Computed values

rVV10 predicts that Ni2PtAl3 (P3m1) has a mean atomic volume of 13.9 Å³/atom.
PBEsol+DMFT predicts that Mn2Al3Ga3 (C222) (+1.2% biaxial strain in the (001) plane) has a theoretical bandgap energy of 0.00 eV.
HSE06 predicts that CsKO8BrCl (R3m) has an onset of the high-absorption region (α ≥ 10/μm) of 7.452 eV, a R(589 nm) of 4.559 %, a refractive index at 589 nm of 1.543, a k at 589 nm of 0.000, a refractive index at 193 nm of 1.725 and a k at 193 nm of 0.006.
LDA predicts that trigonal iron thiogallate (magnetic moments reversed on every other (0001) plane) (remark: doubtful: it includes the strain energy of another functional's geometry) has an energy difference E − E(FM start) of -8.71 meV per Fe atom.
PET-MAD-S 1.6 (machine-learned potential) gives Mg3Pd4Al2 (P-3m1) a ΔHf of -0.73 eV per atom.
PBEsol predicts that LaTiNbO6 (P-31c) has a mean atomic volume of 13.3 Å³/atom.
PET-MAD-S 1.6 (machine-learned potential) predicts that MoWO6 (P4mm) (under biaxial strain of -3% in the (001) plane) has a lowest zone-center optical phonon frequency (negative if imaginary) of -160.3 cm⁻¹.
PET-OMAD-S+D3(BJ) (machine-learned potential) gives Sc2YAlN4 (Cm) a bulk modulus B of 193 GPa.
LDA predicts that MgHgS2 (Cm) has a mean atomic volume of 23.4 Å³/atom.
r2SCAN predicts that ZnGa2SnN4 (Pm) has a mean atomic volume of 12.5 Å³/atom.
HSEsol gives Hg3Zn3Se5Te (P3m1) a theoretical minimum direct band gap of 0.445 eV.
v2-sregTM gives MgZnIn2 (R-3m) (on the lattice of AgZnIn2) a theoretical bandgap energy of 0.00 eV.
PBEsol gives InPbBi (Cm) a volumetric mass density of 9.851 g cm⁻³, a ⟨dNN⟩ of 3.137 angstrom, a lattice parameter along the a axis of 6.707 angstrom, a unit-cell parameter b of 6.268 angstrom, a lattice constant c of 8.686 angstrom and a lattice parameter β (conventional cell) of 101.3 degrees.
HSE06 predicts that TaNb2MoCo8 (P3m1) (pressurized to 5 GPa) (remark: doubtful) has a mean atomic volume of 13.0 Å³/atom.
r2SCAN gives Nb3VO8 (Pmmm) (uniaxial strain ε = -0.8% along [100]) a lattice parameter along the a axis of 2.988 angstrom, a unit-cell parameter b of 6.758 angstrom, a lattice constant c of 6.827 angstrom, a volumetric mass density of 5.513 g cm⁻³, a ⟨dNN⟩ of 1.996 angstrom and a shortest Nb nearest-neighbour distance of 1.982 angstrom.
PBEsol gives PuPd3C (Pm-3m) a lowest zone-center optical phonon frequency (negative if imaginary) of -54.16 cm⁻¹.
AM05 gives Y2Rh2Co (Immm) (pressurized to 15 GPa) a net magnetic moment μ of 0.18 μB per atom.
MS1 gives hexagonal strontium nickelate (uniaxial strain ε = -3% along [1-100]) a theoretical bandgap energy of 2.01 eV.
r2SCAN gives Zr2TaNbGe2 (Immm) (+1.2% biaxial strain in the (001) plane) (remark: doubtful: the average over energy may be far from the value at the Fermi level itself, and can even change the other way) a near-Fermi-level density of states (DOS, window half-width ≈ 0.2 eV) of 0.461 states/eV per atom.
SCAN+rVV10 predicts that zirconium pentatelluride (Cmcm) (+2.25% shear deformation between [001] and [010]) has a strain energy per atom of 0.055 meV/atom and a stress in shear of 0.014 GPa.
r2SCAN gives wurtzite indium(III) antimonide (P6_3mc) (+1.12% shear deformation between [11-20] and [0001]) a ⟨dNN⟩ of 2.834 angstrom, a shortest Sb nearest-neighbour distance of 2.834 angstrom and a distance from Sb to its farthest first-shell neighbor of 2.847 angstrom.
r2SCAN predicts that Ca2IrInO6 (C2/m) (remark: doubtful: it includes the strain energy of another functional's geometry) has a ΔHf of -2.07 eV per atom.
MACE-MPA-0 (machine-learned potential) predicts that Sc3CoGa3Ge2 (P-62m) has a bulk modulus B of 99 GPa.
rev-vdW-DF2 gives Hf3Ti2Se9Te (P3m1) (-3% uniaxial strain along [11-20]) a theoretical bandgap energy of 0.00 eV.